Calculated properties

According to SCAN, COs₂SiTh (space group Cmcm) has a ρ of 13.81 g/cm³ and a N(EF) of 0.33 per eV per atom.
At the r²SCAN+D4 level, BC₇ (space group P6₃/mmc) shows a ρ of 2.25 g/cm³, a decomposition energy ΔEd (compound minus competing phases) of 175 meV atom⁻¹ and a N(EF) of 0.11 per eV per atom.
According to r2SCAN, B₆Re₅ (space group P6₃/mmc) has a ρ of 14.79 g/cm³, a decomposition energy ΔEd (compound minus competing phases) of 28 meV atom⁻¹, a cohesive energy of the solid of 7.17 eV atom⁻¹ and a N(EF) of 0.21 per eV per atom.
At the r²SCAN+rVV10 level, As₂InNaRb₂ (space group Ibam) shows a ρ of 4.15 g/cm³, a decomposition energy ΔEd (compound minus competing phases) of -69 meV atom⁻¹ and a cohesive energy of the solid of 2.58 eV atom⁻¹.